First-principles data

r2SCAN predicts that CuAlMo2O8 in P-1 has an incompressibility of 7 GPa.
r2SCAN gives the Rh-Be-Ga compound RhBe4Ga in F-43m an incompressibility of 171 GPa.
r2SCAN gives Cs10Si4Te3 in P1 an incompressibility of 9 GPa.
r2SCAN gives praseodymium indium arsenide (Pr5In2As4) in I4/mmm an incompressibility of 69 GPa.
PBEsol predicts that niobium cobalt gallium germanide (Nb16Co16GaGe15) in P-42m has an incompressibility of 197 GPa.
r2SCAN predicts that K2TeO4 in Pbcn has an incompressibility of 51 GPa.
r2SCAN predicts that LiCu3SiSe4 in Pnma has an incompressibility of 58 GPa.
PBEsol predicts that ScGe in P63/mmc has an incompressibility of 85 GPa.
r2SCAN gives cesium lanthanum vanadium oxide (CsLaV2O7) in P63/mmc an incompressibility of 67 GPa.
r2SCAN predicts that magnesium beryllium fluoride (MgBeF4) in I41/amd has an incompressibility of 111 GPa.
r2SCAN+U predicts that Ba3ZnV4(PO4)8 in P1 has an incompressibility of 61 GPa.
r2SCAN+rVV10 predicts that cesium titanium rhenium nitride (CsTiReN4) in R-3m has an incompressibility of 50 GPa.
r2SCAN gives spinel CdCr2O4 an incompressibility of 186 GPa.
r2SCAN predicts that Ba3Lu2O5Cl2 in I4/mmm has an incompressibility of 73 GPa.
r2SCAN+rVV10 gives CsTa(PO4)2 in P-3 an incompressibility of 25 GPa.
r2SCAN gives Co3SeS5 in P21 an incompressibility of 111 GPa.